First-principles data

| Formula | Symmetry | Functional | Remark | F₂ release energy [eV per molecule] |
|---|---|---|---|---|
| MnZrF₈ (manganese zirconium fluoride) | No. 65 | r2SCAN | the crystal is unstable | 0.99 |